{"formula": "monoclinic barium tungsten oxide (BaW2O6)", "sg": "C2/m, #12", "case": "temperature: 300", "xc": "Boltzmann equation in r2SCAN+U", "mean fractional linewidth ⟨Γ/ω⟩ at T = 300 K from the r2SCAN+U phonon Boltzmann equation [%]": 2.29, "κC/(κP + κC) at T = 300 K (r2SCAN+U phonon BTE) [%]": 6.09}